At the r²SCAN+rVV10 level, lithium barium lanthanum selenide (LiBaLaSe3) [Cmcm, #63] shows a hole mass (along b) of 0.96 m_e, a hole mass (along a) of 1.6 m_e and a hole mass (along c) of 3.2 m_e.
At the r²SCAN+U level, barium zirconium vanadium oxide (Ba4ZrV3O12) [C2, #5] shows a hole mass (along b) of 4.0 m_e.
At the r²SCAN+rVV10 level, Na2BiAsSe4 [P2/m] shows a hole mass (along b) of 0.58 m_e, a hole mass (at 7° from a) of 1.3 m_e and a hole mass (at 7° from the normal to the ab plane) of 3.7 m_e.
According to r²SCAN+rVV10, the Li-Sr-Ca-Bi compound Li2SrCaBi2 [P-3m1, #164] has a hole mass (in the ab plane) of 0.57 m_e and a hole mass (along c) of 0.076 m_e.